DFT results

HSE06 gives interstitial Cr in alpha-Al2O3 [R-3c] (remark: the guest may have taken a host atom's site) a nearest-neighbour distance d_NN of Cr (neighbour: O), charge +4 of 1.75 Å and a nearest-neighbour distance d_NN of Cr (neighbour: O), charge +3 of 1.90 Å.
DD-RSH-CAM gives a chromium interstitial defect in t-HfO2 (remark: this charge state isn't settled) a nearest-neighbour distance d_NN of Cr (neighbour: O), charge +6 of 1.71 Å, a nearest-neighbour distance d_NN of Cr (neighbour: O), charge +5 of 1.77 Å, a nearest-neighbour distance d_NN of Cr (neighbour: O), charge +4 of 1.89 Å, a nearest-neighbour distance d_NN of Cr (neighbour: O), charge +3 of 1.92 Å, a nearest-neighbour distance d_NN of Cr (neighbour: O), charge +2 of 1.99 Å and a nearest-neighbour distance d_NN of Cr (neighbour: O), charge +1 of 2.04 Å.
HSE06 gives a chromium-for-barium substitution in tetragonal BaTiO3 [P4mm] (remark: the perfect host is probably unstable at 0 K) a nearest-neighbour distance d_NN of Cr (neighbour: O), charge 0 of 2.01 Å and a chromium displacement from the lattice site in the 0 charge state of 1.26 Å.
DD-RSH-CAM predicts that a chromium-for-hafnium substitution in ordered Hf0.5Zr0.5O2 [P-1] (alloy with an ordered atomic arrangement) has a nearest-neighbour distance d_NN of Cr (neighbour: O), charge +1 of 1.83 Å, a chromium displacement from the lattice site in the +1 charge state of 0.36 Å, a nearest-neighbour distance d_NN of Cr (neighbour: O), charge 0 of 1.79 Å, a chromium displacement from the lattice site in the 0 charge state of 0.28 Å, a nearest-neighbour distance d_NN of Cr (neighbour: O), charge -1 of 1.92 Å and a chromium displacement from the lattice site in the -1 charge state of 0.26 Å.
DD-RSH-CAM predicts that interstitial Cr in B-Ta2O5 [C2/c] has a nearest-neighbour distance d_NN of Cr (neighbour: O), charge +5 of 1.73 Å, a nearest-neighbour distance d_NN of Cr (neighbour: O), charge +4 of 1.75 Å, a nearest-neighbour distance d_NN of Cr (neighbour: O), charge +3 of 1.92 Å and a nearest-neighbour distance d_NN of Cr (neighbour: O), charge 0 of 1.97 Å.
DD-RSH-CAM gives a chromium interstitial defect in cubic SrTiO3 (remark: this charge state isn't settled) a nearest-neighbour distance d_NN of Cr (neighbour: O), charge +5 of 1.57 Å, a nearest-neighbour distance d_NN of Cr (neighbour: O), charge +4 of 1.66 Å, a nearest-neighbour distance d_NN of Cr (neighbour: O), charge +3 of 1.86 Å and a nearest-neighbour distance d_NN of Cr (neighbour: O), charge +2 of 1.94 Å.
DD-RSH-CAM predicts that a chromium-for-beryllium substitution in wurtzite BeO [P6_3mc] (remark: this charge state isn't settled) has a nearest-neighbour distance d_NN of Cr (neighbour: O), charge +4 of 1.64 Å, a chromium displacement from the lattice site in the +4 charge state of 0.09 Å, a nearest-neighbour distance d_NN of Cr (neighbour: O), charge +2 of 1.74 Å, a chromium displacement from the lattice site in the +2 charge state of 0.18 Å, a nearest-neighbour distance d_NN of Cr (neighbour: O), charge +1 of 1.83 Å and a chromium displacement from the lattice site in the +1 charge state of 0.27 Å.
DD-RSH-CAM gives a chromium-for-gallium substitution in α-Ga2O3 a nearest-neighbour distance d_NN of Cr (neighbour: O), charge +2 of 1.78 Å, a chromium displacement from the lattice site in the +2 charge state of 0.20 Å, a nearest-neighbour distance d_NN of Cr (neighbour: O), charge +1 of 1.84 Å, a chromium displacement from the lattice site in the +1 charge state of 0.06 Å, a nearest-neighbour distance d_NN of Cr (neighbour: O), charge 0 of 1.97 Å and a chromium displacement from the lattice site in the 0 charge state of 0.08 Å.
HSE06 gives a chromium interstitial defect in rock-salt MgO (remark: the guest may have taken a host atom's site) a nearest-neighbour distance d_NN of Cr (neighbour: O), charge +3 of 1.90 Å.
DD-RSH-CAM gives a chromium-for-zirconium substitution in Pb2ZrTiO6 [R3m] a nearest-neighbour distance d_NN of Cr (neighbour: O), charge -1 of 1.95 Å and a chromium displacement from the lattice site in the -1 charge state of 0.20 Å.